Simulation summary

Calculations on BiAsS3 in Pnma with r2SCAN shifted to the HSE06 gap + SOC yield a refractive index at 589 nm (along a) of 3.86, a refractive index at 589 nm (along b) of 3.99 and a refractive index at 589 nm (along c) of 3.93.

With r2SCAN meta-GGA, we obtain for La2CuAu3Zn4 in P-4m2 an electrons per atom (filled shells, Au 5d) of 9.7, a band centre from the Fermi level (filled shells, Au 5d) of -5.05 eV, an electrons per atom (filled shells, Zn 3d) of 10 and a band centre from the Fermi level (filled shells, Zn 3d) of -7.47 eV.

With r2SCAN meta-GGA, we obtain for Ag₅AtF₄ in C2/m a field gradient Vzz (At) of -55.0 ×10²¹ V/m² and a field gradient's asymmetry (At) of 0.71.

Calculations on VMo4 in C2/m with r2SCAN meta-GGA yield a formation energy of -0.08 eV per atom.

Calculations on Ca2Cu(Te2O4F2)(TeO3)2 in P-1 with r2SCAN meta-GGA yield a calculated least direct gap of 1.90 eV and a calculated band gap with spin-orbit coupling of 1.85 eV.

Calculations on K2SrCeSe4 in P2/m with r2SCAN+rVV10 yield a nearest neighbours (Ce–Se) of 2.83 Å, a nearest neighbours (Sr–Se) of 3.07 Å and a nearest neighbours (K–Se) of 3.23 Å.

With r2SCAN+U, we obtain for Zn₂CrWO₆ in P2₁/c a magnetic moment of 0.40 μB per atom.

Calculations on VRh6Ga5 in Cmmm with r2SCAN meta-GGA yield an electrons per atom (filled shells, V 3d) of 3.7, a band centre from the Fermi level (filled shells, V 3d) of -1.84 eV, an electrons per atom (filled shells, Rh 4d) of 8.4, a band centre from the Fermi level (filled shells, Rh 4d) of -3.24 eV, an electrons per atom (filled shells, Ga 4s) of 1.0 and a band centre from the Fermi level (filled shells, Ga 4s) of -8.16 eV.

Calculations on Mg3Ni4In2 in P-3m1 with r2SCAN meta-GGA yield a nearest neighbours (Mg–Ni) of 2.59 Å and a nearest neighbours (Ni–In) of 2.61 Å.

Calculations on CsMn2SnBr8 in P-3 with r2SCAN+U+rVV10 yield an other spins edge below the valence band top of 0.47 eV and an other spins edge above the conduction band bottom of 2.92 eV.

With r2SCAN meta-GGA, we obtain for Ba₂SrAg₃ in P4/mmm a quadrupole coupling size (Sr) of 27.3 MHz and a highest NQR line (Sr) of 4.55 MHz.

Calculations on Sr₂LaRuO₆ in P2₁/c with r2SCAN shifted to the HSE06 gap yield a refractive index at long wavelengths of 2.19, an electronic permittivity of 4.81, a refractive index at 589 nm of 2.31, a birefringence at long wavelengths of 0.017, a birefringence at 589 nm of 0.039 and an onset of direct absorption at 1 per μm of 3.00 eV.

Calculations on Sc₄Pd₃Ag in P4/mmm with r2SCAN meta-GGA yield a mean Bader basin volume (Sc) of 11.2 Å³, a mean Bader basin volume (Pd) of 25.8 Å³ and a mean Bader basin volume (Ag) of 24.8 Å³.

Calculations on KPb2AcCl8 in Pmmm with r2SCAN+rVV10 shifted to the HSE06 gap yield a refractive index at 589 nm (along a) of 1.95, a refractive index at 589 nm (along b) of 1.96 and a refractive index at 589 nm (along c) of 1.96.

With r2SCAN meta-GGA, we obtain for Sr2IrPd3Ga4 in P-4m2 a mean Bader charge (Sr) of 1.41 e, a mean Bader charge (Ir) of -1.11 e, a mean Bader charge (Pd) of -0.91 e and a mean Bader charge (Ga) of 0.25 e.

Calculations on Ho₆Ni₂Ga in Immm with r2SCAN meta-GGA yield a formation energy of -0.40 eV per atom.

With r2SCAN meta-GGA, we obtain for Hf6CN in P-31c a volume of 17.8 Å³ per atom.

With r2SCAN+rVV10, we obtain for AgIn₄GaSe₈ in P-42m a mean Bader charge (Ag) of 0.28 e, a mean Bader charge (In) of 1.12 e, a mean Bader charge (Ga) of 1.07 e and a mean Bader charge (Se) of -0.73 e.

Calculations on ErCuP₂ in Pnma with r2SCAN meta-GGA yield a nearest neighbours (P–P) of 2.34 Å, a nearest neighbours (Cu–P) of 2.39 Å and a nearest neighbours (Er–P) of 2.82 Å.

With r2SCAN meta-GGA, we obtain for Mg₂NiGa₆ in C2/m a states at the Fermi level per eV per atom of its element (Ni 3d) of 0.44, a states at the Fermi level per eV per atom of its element (Ga 4s) of 0.094 and a states at the Fermi level per eV per atom of its element (Ga 4p) of 0.26.

Calculations on BaRh₂Zn₅ in Immm with r2SCAN meta-GGA yield a colour CIELAB (L*) of 81, a colour CIELAB (a*) of 3, a colour CIELAB (b*) of 4 and a colour CIELAB (C*) of 5.

With r2SCAN meta-GGA, we obtain for Sc5Al3 in I4/mmm a formation energy of -0.36 eV per atom.

Calculations on Pt3Zn7 in C2/m with r2SCAN meta-GGA yield an elastic constant (C44) of 62.3 GPa, an elastic constant (C55) of 29.9 GPa, an elastic constant (C66) of 59.7 GPa, an elastic constant (C15) of 21.6 GPa, an elastic constant (C25) of 2.5 GPa and an elastic constant (C35) of -21.5 GPa.

Calculations on Cu₂ZnO₃ in Pmmn with r2SCAN+U yield a volume of 10.2 Å³ per atom.

Calculations on ordered TaW₀.₅Mo₀.₅ in Fm-3m with r2SCAN meta-GGA yield a nearest neighbours (Ta–Mo) of 2.79 Å and a nearest neighbours (Ta–W) of 2.79 Å.

Calculations on CaMn3O(PO4)3 in P21/m with r2SCAN+U yield an elastic constant (C11) of 73.2 GPa, an elastic constant (C12) of 84.9 GPa, an elastic constant (C13) of 46.9 GPa, an elastic constant (C22) of 280 GPa, an elastic constant (C23) of 71.1 GPa and an elastic constant (C33) of 215 GPa.

With r2SCAN meta-GGA, we obtain for Y₃Au₄Al₄ in Immm a colour CIELAB (L*) of 74, a colour CIELAB (a*) of 9, a colour CIELAB (b*) of 15 and a colour CIELAB (C*) of 17.

Calculations on YIrP in P6₃/mmc with r2SCAN meta-GGA yield a states at Fermi level with spin-orbit coupling of 0.59 per eV per atom and a cohesive energy with spin-orbit coupling of 5.93 eV/atom.

Calculations on La₂Pt₄Al₃Ge in P-4m2 with r2SCAN meta-GGA yield a formation energy of -1.16 eV per atom.

With r2SCAN meta-GGA, we obtain for Cs₂PbO₃ in Cmcm a hole mass (along c) of 2.8 m_e, a hole mass (along b) of 23 m_e and a hole mass (along a) of 23 m_e.

With r2SCAN meta-GGA, we obtain for Ba₃In₅ in Cmcm a shear modulus of 21.6 GPa, a Young's modulus of 52.9 GPa, a Poisson ratio of 0.22, a density of 5.88 g/cm³, a hydrostatic bulk modulus of 31.9 GPa and a universal anisotropy index of 0.21.

With r2SCAN meta-GGA, we obtain for LaNi₆Cu₆ in Immm a width of hyperbolic range of 0.00 eV and a mean interband ε2 from 800 to 2500 nm of 45.